Computed values

Formula & Symmetry & System & Functional & Remark & Result \\
\hline
Zn2Ga2Al3 & C2/m & (100) surface, 5.7 Å film & BLYP & doubtful & average DOS within approximately ±0.2 eV of the Fermi level 0.309 states/eV per atom \\
(001)-oriented Y2Sb surface & P4/nmm & d_slab = 8.4 Å & r2SCAN & - & average DOS within approximately ±0.2 eV of the Fermi level 0.849 states/eV per atom \\
Y2ZrN3 & P-3m1 & (10-10) surface, 5.8 Å film & PBEsol & - & average DOS within approximately ±0.2 eV of the Fermi level 0.309 states/eV per atom \\
Al5Se8 & - & (001) film, about 10 Å thick & PBEsol & - & average DOS within approximately ±0.2 eV of the Fermi level 0.347 states/eV per atom \\
Hf4S & P2/c & - & r2SCAN+rVV10 & - & average DOS within approximately ±0.2 eV of the Fermi level 0.516 states/eV per atom \\
(101)-oriented YB4 surface & P4/mbm & d_slab = 3.5 Å & HSE06 & - & average DOS within approximately ±0.2 eV of the Fermi level 0.304 states/eV per atom \\
NbMoS4 & Pmmn & sheet, 2 layers & LDA & - & average DOS within approximately ±0.2 eV of the Fermi level 0.509 states/eV per atom \\
BaRhB & P4/nmm & - & r2SCAN & - & average DOS within approximately ±0.2 eV of the Fermi level 0.521 states/eV per atom \\
TiNb & P4/mmm & (110) surface, 12.1 Å film & HSE12 & - & average DOS within approximately ±0.2 eV of the Fermi level 0.944 states/eV per atom \\
(010)-oriented Y5HfN6 surface & C2/m & d_slab = 15.2 Å & optB88-vdW & - & average DOS within approximately ±0.2 eV of the Fermi level 0.241 states/eV per atom \\
(11-20)-oriented Mn4AuC2As surface & P-6m2 & d_slab = 4.4 Å & r2SCAN & - & average DOS within approximately ±0.2 eV of the Fermi level 0.368 states/eV per atom; near-EF spin polarization -22.32 %; largest local spin magnetic moment μ_spin 3.244 μ_B \\
(001)-oriented IrRh2 surface & I41/amd & d_slab = 17.1 Å & r2SCAN+SOC & - & average DOS within approximately ±0.2 eV of the Fermi level 1.277 states/eV per atom \\